HSE06 + SOC run on CdCu₂SiSe₄ in Pmn2₁, positive charge carriers (holes) finished: 300 K Seebeck coefficient when doped to 1e+18 carriers per cubic centimeter = 458 μV K⁻¹, 300 K Seebeck coefficient when doped to 1e+19 carriers per cubic centimeter = 268 μV K⁻¹, 300 K Seebeck coefficient when doped to 1e+20 carriers per cubic centimeter = 123 μV K⁻¹, 300 K Seebeck coefficient when doped to 1e+21 carriers per cubic centimeter = 56 μV K⁻¹
r2SCAN + SOC run on BiAs₃S₆ in P2₁/m, electron transport (remark: The undoped crystal's own electrons and holes change the coefficient by 10 μV/K or more up to 10¹⁸ per cm³ at 900 K, and the second set's often at heavier doping and lower temperature too. Those values hang on the gap, and on giving electrons and holes the same relaxation time. r2SCAN usually makes a gap too narrow. HSE06 gives these bands a gap of 1.26 eV) finished: 300 K Seebeck coefficient when doped to 1e+18 carriers per cubic centimeter = -497 μV K⁻¹, 300 K Seebeck coefficient when doped to 1e+19 carriers per cubic centimeter = -300 μV K⁻¹, 300 K Seebeck coefficient when doped to 1e+20 carriers per cubic centimeter = -114 μV K⁻¹, 300 K Seebeck coefficient when doped to 1e+21 carriers per cubic centimeter = -31 μV K⁻¹
r2SCAN + SOC run on strontium thioaluminate (SrAl₂S₄) in Fddd, positive charge carriers (holes) finished: 300 K Seebeck coefficient when doped to 1e+18 carriers per cubic centimeter = 609 μV K⁻¹, 300 K Seebeck coefficient when doped to 1e+19 carriers per cubic centimeter = 412 μV K⁻¹, 300 K Seebeck coefficient when doped to 1e+20 carriers per cubic centimeter = 223 μV K⁻¹, 300 K Seebeck coefficient when doped to 1e+21 carriers per cubic centimeter = 63 μV K⁻¹
HSE06 + SOC run on AgGaTe2 in P-4m2, holes finished: 300 K Seebeck coefficient when doped to 1e+18 carriers per cubic centimeter = 307 μV K⁻¹, 300 K Seebeck coefficient when doped to 1e+19 carriers per cubic centimeter = 161 μV K⁻¹, 300 K Seebeck coefficient when doped to 1e+20 carriers per cubic centimeter = 91 μV K⁻¹, 300 K Seebeck coefficient when doped to 1e+21 carriers per cubic centimeter = 32 μV K⁻¹
HSE06 + SOC run on Al2Si2O7 in C2/c, holes finished: 300 K Seebeck coefficient when doped to 1e+18 carriers per cubic centimeter = 693 μV K⁻¹, 300 K Seebeck coefficient when doped to 1e+19 carriers per cubic centimeter = 495 μV K⁻¹, 300 K Seebeck coefficient when doped to 1e+20 carriers per cubic centimeter = 300 μV K⁻¹, 300 K Seebeck coefficient when doped to 1e+21 carriers per cubic centimeter = 129 μV K⁻¹
r2SCAN + SOC run on Yb₄As₂O in I4/mmm, positive charge carriers (holes) (remark: The undoped crystal's own electrons and holes change the coefficient by 10 μV/K or more up to 10²¹ per cm³ at 300 K, up to 10²¹ at 600 K and up to 10²¹ at 900 K, and the second set's often at heavier doping and lower temperature too. Those values, of which some even have their sign reversed, hang on the overlap, and on giving electrons and holes the same relaxation time. r2SCAN can close a real gap; The holes are so heavy that they may hop rather than move in bands, which the calculation assumes) finished: 300 K Seebeck coefficient when doped to 1e+18 carriers per cubic centimeter = -104 μV K⁻¹, 300 K Seebeck coefficient when doped to 1e+19 carriers per cubic centimeter = -104 μV K⁻¹, 300 K Seebeck coefficient when doped to 1e+20 carriers per cubic centimeter = -104 μV K⁻¹, 300 K Seebeck coefficient when doped to 1e+21 carriers per cubic centimeter = -90 μV K⁻¹
r2SCAN + SOC run on Hf7TiO16 in P1, electrons (remark: The electrons are so heavy that they may hop rather than move in bands, which the calculation assumes) finished: 300 K Seebeck coefficient when doped to 1e+18 carriers per cubic centimeter = -782 μV K⁻¹, 300 K Seebeck coefficient when doped to 1e+19 carriers per cubic centimeter = -583 μV K⁻¹, 300 K Seebeck coefficient when doped to 1e+20 carriers per cubic centimeter = -385 μV K⁻¹, 300 K Seebeck coefficient when doped to 1e+21 carriers per cubic centimeter = -184 μV K⁻¹
r2SCAN + SOC run on Bi2SiO5 in C2/c, electrons finished: 300 K Seebeck coefficient when doped to 1e+18 carriers per cubic centimeter = -596 μV K⁻¹, 300 K Seebeck coefficient when doped to 1e+19 carriers per cubic centimeter = -398 μV K⁻¹, 300 K Seebeck coefficient when doped to 1e+20 carriers per cubic centimeter = -208 μV K⁻¹, 300 K Seebeck coefficient when doped to 1e+21 carriers per cubic centimeter = -55 μV K⁻¹
r2SCAN + SOC run on Mg₃Te₂Se in Cc, positive charge carriers (holes) finished: 300 K Seebeck coefficient when doped to 1e+18 carriers per cubic centimeter = 552 μV K⁻¹, 300 K Seebeck coefficient when doped to 1e+19 carriers per cubic centimeter = 358 μV K⁻¹, 300 K Seebeck coefficient when doped to 1e+20 carriers per cubic centimeter = 190 μV K⁻¹, 300 K Seebeck coefficient when doped to 1e+21 carriers per cubic centimeter = 73 μV K⁻¹
r2SCAN + SOC run on Ga₂Ag₂TeSe₃ in C2, positive charge carriers (holes) (remark: The undoped crystal's own electrons and holes change the coefficient by 10 μV/K or more up to 10¹⁸ per cm³ at 900 K, and the second set's often at heavier doping and lower temperature too. Those values hang on the gap, and on giving electrons and holes the same relaxation time. r2SCAN usually makes a gap too narrow. HSE06 gives these bands a gap of 1.29 eV) finished: 300 K Seebeck coefficient when doped to 1e+18 carriers per cubic centimeter = 411 μV K⁻¹, 300 K Seebeck coefficient when doped to 1e+19 carriers per cubic centimeter = 230 μV K⁻¹, 300 K Seebeck coefficient when doped to 1e+20 carriers per cubic centimeter = 113 μV K⁻¹, 300 K Seebeck coefficient when doped to 1e+21 carriers per cubic centimeter = 56 μV K⁻¹
r2SCAN + SOC run on Cu2HgSnSe2S2 in C2, electrons (remark: The undoped crystal's own electrons and holes change the coefficient by 10 μV/K or more up to 10¹⁸ per cm³ at 300 K, up to 10¹⁹ at 600 K and up to 10¹⁹ at 900 K, and the second set's often at heavier doping and lower temperature too. Those values hang on the gap, and on giving electrons and holes the same relaxation time. r2SCAN can close a real gap. HSE06 gives these bands a gap of 0.49 eV) finished: 300 K Seebeck coefficient when doped to 1e+18 carriers per cubic centimeter = -59 μV K⁻¹, 300 K Seebeck coefficient when doped to 1e+19 carriers per cubic centimeter = -62 μV K⁻¹, 300 K Seebeck coefficient when doped to 1e+20 carriers per cubic centimeter = -46 μV K⁻¹
HSE06 + SOC run on Mo₂WTe₄Se₂ in P3m1, positive charge carriers (holes) finished: 300 K Seebeck coefficient when doped to 1e+18 carriers per cubic centimeter = 525 μV K⁻¹, 300 K Seebeck coefficient when doped to 1e+19 carriers per cubic centimeter = 327 μV K⁻¹, 300 K Seebeck coefficient when doped to 1e+20 carriers per cubic centimeter = 134 μV K⁻¹, 300 K Seebeck coefficient when doped to 1e+21 carriers per cubic centimeter = 39 μV K⁻¹
HSE06 + SOC run on CdS in R3m, holes finished: 300 K Seebeck coefficient when doped to 1e+18 carriers per cubic centimeter = 561 μV K⁻¹, 300 K Seebeck coefficient when doped to 1e+19 carriers per cubic centimeter = 364 μV K⁻¹, 300 K Seebeck coefficient when doped to 1e+20 carriers per cubic centimeter = 182 μV K⁻¹, 300 K Seebeck coefficient when doped to 1e+21 carriers per cubic centimeter = 61 μV K⁻¹
HSE06 + SOC run on PdBaS₂ in Cmcm, positive charge carriers (holes) finished: 300 K Seebeck coefficient when doped to 1e+18 carriers per cubic centimeter = 649 μV K⁻¹, 300 K Seebeck coefficient when doped to 1e+19 carriers per cubic centimeter = 450 μV K⁻¹, 300 K Seebeck coefficient when doped to 1e+20 carriers per cubic centimeter = 255 μV K⁻¹, 300 K Seebeck coefficient when doped to 1e+21 carriers per cubic centimeter = 81 μV K⁻¹
HSE06 + SOC run on double perovskite ReBa₂NaO₆, electron transport finished: 300 K Seebeck coefficient when doped to 1e+18 carriers per cubic centimeter = -601 μV K⁻¹, 300 K Seebeck coefficient when doped to 1e+19 carriers per cubic centimeter = -404 μV K⁻¹, 300 K Seebeck coefficient when doped to 1e+20 carriers per cubic centimeter = -213 μV K⁻¹, 300 K Seebeck coefficient when doped to 1e+21 carriers per cubic centimeter = -70 μV K⁻¹
r2SCAN + SOC run on GeRuSe in Pmn2₁, positive charge carriers (holes) (remark: The undoped crystal's own electrons and holes change the coefficient by 10 μV/K or more up to 10¹⁸ per cm³ at 600 K and up to 10²⁰ at 900 K, and the second set's often at heavier doping and lower temperature too. Those values, of which some even have their sign reversed, hang on the gap, and on giving electrons and holes the same relaxation time. r2SCAN usually makes a gap too narrow. HSE06 gives these bands a gap of 1.10 eV) finished: 300 K Seebeck coefficient when doped to 1e+18 carriers per cubic centimeter = 646 μV K⁻¹, 300 K Seebeck coefficient when doped to 1e+19 carriers per cubic centimeter = 449 μV K⁻¹, 300 K Seebeck coefficient when doped to 1e+20 carriers per cubic centimeter = 258 μV K⁻¹, 300 K Seebeck coefficient when doped to 1e+21 carriers per cubic centimeter = 113 μV K⁻¹